crystal  space group  case  functional  mean IS (rel. to Ir-189 source) [mm/s]
HfOsSi  Ima2  189Os Mössbauer spectrum  DFT-r2SCAN  0.03